Calculated properties

PbAlGaO4 (space group Cc) was studied in SevenNet-l3i5 (machine-learned potential), where its v_t (polycrystal) equals 2.386 km s⁻¹ and its Debye temperature from elastic constants equals 318.7 K.
Within PET-OMat-S (machine-learned potential), Zn7Hg2S3Te6 (space group Cm) is found to have a v_t (polycrystal) of 1.893 km s⁻¹ and a Debye temperature from elastic constants of 207.8 K.
Within MACE-MPA-0 (machine-learned potential), LaSn2Pb (space group P4/mmm) is found to have a v_t (polycrystal) of 1.622 km s⁻¹ and a Debye temperature from elastic constants of 176.6 K.
FeSeS (space group Pmn21) was studied in DFT-PBEsol, where its v_t (polycrystal) equals 4.279 km s⁻¹ and its Debye temperature from elastic constants equals 577.2 K.